Calculated properties

* copper indium diselenide (CuInSe₂) in No. 115, +1% biaxial strain parallel to (001): DFT-r2SCAN energy relative to the unstrained cell 0.833 meV/atom, mean in-plane stress, positive in tension 0.627 GPa
* ordered Sn₀.₁₂₅Si₀.₈₇₅ in No. 215, uniaxial [110] strain of +1%: PET-OMat-S (machine-learned potential) energy relative to the unstrained cell 0.737 meV/atom, uniaxial stress, positive in tension 1.177 GPa
* Hf2ZrTiSi4 in Pm, +1.6% biaxial strain in the (010) plane: PET-OMAD-S (machine-learned potential) energy relative to the unstrained cell 6.217 meV/atom, mean in-plane stress, positive in tension 3.678 GPa
* BaSrSnTiO6 in Pmmm, +1.5% uniaxial strain along [001], other dimensions held: rigid-ion Morse (force field) energy relative to the unstrained cell 2.643 meV/atom, uniaxial stress, positive in tension 4.252 GPa
* YNbN₂S in No. 187, [0001] axis strained by +1%, remaining dimensions unchanged: DFT-PBEsol energy relative to the unstrained cell 0.921 meV/atom, uniaxial stress, positive in tension 2.237 GPa
* Sn₂PtSSe₅, freestanding sheet, under an in-plane biaxial strain of +4.5%: DFT-PBEsol energy relative to the unstrained cell 40.25 meV/atom, mean in-plane stress, positive in tension 3.276 N/m
* ordered InP₀.₅As₀.₅ in No. 160, -1.2% biaxial strain parallel to (0001): GFN1-xTB (tight binding) energy relative to the unstrained cell 2.479 meV/atom, mean in-plane stress, positive in tension -1.223 GPa
* AgCu₂Al in No. 44, [001] axis strained by -2.4%, remaining dimensions unchanged: DFT-PBEsol (remark: doubtful) energy relative to the unstrained cell 4.878 meV/atom